DFT results

## N at the Σ9 (221)[1-10] symmetric tilt grain boundary in fcc Ir, interstitial, 4.51 solute atoms per nm²
DFT-r2SCAN results
minimum N-Ir distance: 2.06 angstrom
Q_Bader of solute N: -0.88 e
dilation normal to the GB plane relative to the clean GB: 0.16 angstrom